DFT results

[PBEsol] iridium monosilicide (space group P213), v_Ir^{×} defect, 32 atoms/cell: average outward breathing displacement of the defect's nearest neighbours = -0.047 Å, largest displacement of a host atom = 0.179 Å
[vdW-DF] MnCo3(110) surface (space group Pmmm), film thickness 4.0 Å (remark: doubtful: the cells may differ in a second way, such as a distortion that only some of them made, so their differences needn't come from the stated change): density of electronic states g(E) within roughly 0.2 eV on either side of the Fermi level = 1.036 states/eV per atom, spin polarisation near the Fermi level = -70.62 %, maximum spin magnetic moment on a single atom = 3.857 Bohr magnetons
[r2SCAN] KHF2 (space group I4/mcm) (remark: doubtful: it includes the strain energy of another functional's geometry): formation energy per atom = -2.41 eV per atom; vs lab value: formation enthalpy -920.1 kJ/mol (tetragonal, 298 K)
[SevenNet-0 (machine-learned potential)] RbNa3Li4O4 (space group Pm): mean atomic volume = 13.7 Å3/atom
[rev-vdW-DF2] HfPtSe4 (space group P-3m1), neutral Pt-on-Se antisite (next to 3 Hf), 24-atom cell, from the pure elements: E_f = 1.48 eV
[PBE+D3(BJ)] zincblende aluminium arsenide, P_As defect, site fraction 1/16 (remark: doubtful: it includes the strain energy of another functional's geometry): substitution energy = -0.29 eV
[LDA] ZrN, (10-10) film, about 11 Å thick, with P for the outermost N: calculated energy band gap = 0.00 eV
[r2SCAN+D3(BJ)-ATM] MgZnSi2N4 (space group Pc), Zn_Mg^{×} defect, 32-atom cell, chemical potentials of the pure elements: E_f = 1.70 eV